Compound & Case & Method & Remark & Result \\
\hline
amorphous InZnO_x (In/Zn = 1/2) & In atom (bonded to 6 O; to 5 O without the defect; 3.55 Å from the defect) at an O vacancy (charge 0; the missing O was bonded to 5 Zn; nearest metals Zn at 1.7 Å, Zn at 1.8 Å, Zn at 2.0 Å, Zn at 2.1 Å and Zn at 2.5 Å) & r²SCAN & such values missed their lab check, which had only other elements; a learned potential made the glass; it may ionize in a larger cell & C_Q (e²qQ/h) of ¹¹⁵In 111 MHz; EFG asymmetry parameter η 0.89 \\
clean Mo(110) & band of the bend of CH bonded to two C and two Mo (the 7th highest in wavenumber of 7 such; 3 modes per cell) at the reacting site before the step C5H5* → C5H4* + H* (earlier: Cp is adsorbed alone), 1.1 nm² cell & r²SCAN+rVV10 & - & portion of the band attributable to the stated motion 72 % \\
diffusion of the pair of substitutional S and a vacancy on Si sites along the (111) twin boundary in MnP-type NiSi & - & r²SCAN & not checked against measurements; a lower path may exist & activation energy for migration along [1$\bar{1}$0] 2.58 eV; E$_m$ in the plane, perpendicular to [1$\bar{1}$0] 2.58 eV; excess migration barrier over bulk for the easiest direction 1.12 eV; migration barrier in the easiest direction minus the bulk's, plus the segregation energy -0.03 eV \\
Ti in place of one Si atom in the top plane of the Si/Ti-terminated TiSi(210) surface & axes b < c < a & RPBE on rescaled rev-vdW-DF2 geometries & the same calculation in rev-vdW-DF2 missed its lab check on pure metals & energy to replace one silicon atom with titanium using the elemental solids as reservoirs 2.52 eV; segregation energy relative to the equivalent site 5.0 Å below the surface (negative if this site is favored) -0.11 eV \\